Calculated properties

r2SCAN predicts that Ni$_{2}$Ag$_{3}$NaO$_{6}$ [R$\bar{3}$c] has a theoretical E$_{g}$ of 0.67 eV.
TASK gives LiIn3AlAs3Se2 [Imm2] a theoretical E$_{g}$ of 1.75 eV.
r2SCAN gives Mg6NbO8 [Cmmm] a theoretical E$_{g}$ of 0.23 eV.
r2SCAN predicts that GaMgY [P6$_{3}$/mmc] has a theoretical E$_{g}$ of 0.00 eV.
HSE06 predicts that Cd$_{2}$MgPrCsS$_{5}$ [P3m1] (remark: 4f levels left out) has a theoretical E$_{g}$ of 2.99 eV.
r2SCAN gives Ru$_{7}$LiN$_{2}$ [R3m] a theoretical E$_{g}$ of 0.00 eV.
HSE06 gives Sc$_{2}$Y$_{2}$BaLi$_{2}$Te$_{6}$ [R$\bar{3}$m] a theoretical E$_{g}$ of 0.00 eV.
r2SCAN+U gives NiCs$_{2}$O$_{4}$ [Pnma] a theoretical E$_{g}$ of 1.24 eV.
HSE06 gives PdTb2BaO5 [Pnma, No. 62] (remark: 4f levels left out) a theoretical E$_{g}$ of 3.44 eV.
HSE06 predicts that In2Ga2AsP3 [C2] has a theoretical E$_{g}$ of 1.63 eV.
r2SCAN+rVV10 predicts that Sn$_{2}$Na$_{2}$O$_{3}$ [I2$_{1}$3] has a theoretical E$_{g}$ of 0.26 eV.
evGW0 gives Mo$_{2}$Ga$_{3}$S$_{7}$ [P$\bar{6}$] a theoretical E$_{g}$ of 2.16 eV.